Calculated properties

HSE06, with the vacuum from r2SCAN+rVV10 gives the (101) surface of KSb (P212121) (against: water) an ionization potential from the HSE06 hybrid functional of 2.83 eV and an electron affinity (EA) from the HSE06 hybrid functional of 1.64 eV.